Computed values

* BaSrPdAg<sub>3</sub>Ga<sub>4</sub> (#24): DFT (r2SCAN) (remark: doubtful: the cells may differ in a second way, such as a distortion that only some of them made, so their differences needn't come from the stated change) energy of mixing from Ba2PdAg3Ga4 and Sr2PdAg3Ga4 in the P-4m2 structure -1.287 meV/atom